Computed values

1. Sc₃VRu₄ (No. 123), (110) facet, 4.4-Å-thick slab: HSE06 (remark: doubtful: it includes the strain energy of another functional's geometry) surface energy γ 2.21 J m⁻²
2. V₂MoAl (No. 131), Re incorporated on the Mo sublattice (Re_{Mo}), 1 of 8 replaced: r²SCAN+rVV10 electronic density of states near the Fermi level (within about 0.4 eV) 1.065 states/eV per atom